Simulation summary

| formula | space group | case | functional | remark | result |
|---|---|---|---|---|---|
| As4 Au4 Bi3 Pd4 Sb1 Sr4 | I4mm | - | rVV10 | - | DOS near EF (about ±0.4 eV) 0.431 states/eV per atom |
| Cu2 O4 Sn1 Zn1 | Pmm2 | Cu-site In (InCu) (site 1 of 2), substitution level 1/8 | r2SCAN+D3(BJ) | doubtful: the cells may differ in a second way, such as a distortion that only some of them made, so their differences needn't come from the stated change | cell length a 5.316 angstrom; unit-cell parameter b 10.95 angstrom; cell length c 4.005 angstrom; ΔV/V (per-atom volumes) -3.384 % |
| lutetium sesquitelluride | Fddd | - | DFT-HSE06 | - | volume per atom 34 Å^3/atom |
| Ta3Cu2 | I4/mmm | W substituting for Ta (14-fold site), 16.7% W | HSE03+SOC | - | DOS near EF (about ±0.4 eV) 0.436 states/eV per atom |
| PuPb2 | I41/amd | neutral C interstitial, 24-atom cell, Pb-rich | PET-OMat-S (machine-learned potential) | - | defect formation energy 1.1 eV |
| Br6 K2 Rb1 Sb1 | R3 | neutral K vacancy (VK) (site 1 of 2), 40-atom simulation cell | MGGAC | - | total spin magnetic moment of the cell 1.002 Bohr magnetons; maximum site-projected spin moment 0.058 Bohr magnetons |
| Ge1 Sc2 Te4(100) surface | I-4m2 | 5.8 Å slab | DFT-PBEsol | - | surface formation energy 0.3 J/m² |
| C1 Ge5 Si2 | Pm | Ge-site Al (AlGe) (site 4 of 5), with 5% aluminum | DFT-PBEsol | - | DOS near EF (about ±0.4 eV) 0.167 states/eV per atom |
| CaBiO2I | I4mm | - | DFT-PBEsol | - | E_f -1.9 eV/atom |
| M'-gadolinium orthotantalate | - | Ta-site La (LaTa), substitution level 1/4 | PBEsol+SOC | doubtful | total spin magnetic moment of the cell 25.83 Bohr magnetons; maximum site-projected spin moment 6.721 Bohr magnetons; magnitude of the largest atomic orbital magnetic moment 0.014 Bohr magnetons |
| Ag1 Cu1 Sr1 | - | thin (11-20)-oriented layer, film thickness ~11 Å | DFT (LDA) | doubtful | DOS near EF (about ±0.2 eV) 0.403 states/eV per atom |
| Al1 Mo2 V3 | P4/mmm | - | DFT-r2SCAN | - | cell length a 3.115 angstrom; cell length c 8.869 angstrom; volumetric mass density 7.173 g/cm^3; average nearest-neighbour interatomic distance 2.623 angstrom; mean interatomic distance between molybdenum and its 8 nearest neighbouring atoms 2.640 angstrom |